DFT results

## reaction Al(C2H5)3* → Al(C2H5)2* + C2H5* on Al-terminated RuAl(100) precovered with 1.9 dmbd per nm², 1.61 nm² cell, dmbd: 2,3-dimethylbutadiene
rev-vdW-DF2 results
remark: the layer rearranges into a higher form than its reference, and a lower one may exist
Al-C distance in the transition state (breaking bond): 3.48 Å
magnitude of the transition state's imaginary frequency (rigid slab): 76 cm-1
net Bader charge on the adsorbate in the transition state: -0.39 e
zero-point correction to the forward barrier: -0.09 eV